Calculated properties

gas-phase dissociative ionization e⁻ + Mo(NtBu)H → MoH + NtBu⁺ (rearranged) + 2 e⁻ by CCSD(T)//ωB97X-D3(BJ) (remark: not checked against measurements; some of this molecule's thresholds have a large triples correction) -> thermochemical threshold energy at 0 K 10.48 eV
N at a Σ = 13 (320)[001] symmetric tilt GB in face-centred cubic Cu, A = 0.69 nm² per solute by r2SCAN (remark: only its sign was checked against measurements) -> Rice-Wang change in the work of separation per solute atom (negative if embrittling) (solute at its most stable site on either fracture surface) -0.43 eV, change in the work of separation per area (solute at its most stable site on either fracture surface) -0.10 J/m²